compound	case	theory	remark	transition-state energy (relative to the separated reactants) [eV]	activation barrier (from the adsorbed state) [eV]	reaction energy (from the separated reactants to the adsorbed products) [eV]
amorphous SiO2 film surface with an areal OH density of 4.1/nm²	reaction [C3H8Si]H* + RuO4 → [C3H8Si]ORuO2(OH)* at a full inhibitor layer of (dimethylamino)trimethylsilane (bound by SiMe3(NMe2) + H* → SiC3H9* + C2H7N; 2.8 per nm²), less one molecule per cell,, 1.45 nm² cell	optB88-vdW//r²SCAN+rVV10	not checked against measurements; one patch of a glass that a learned potential made; the slab has a lower form	0.84	1.41	-0.56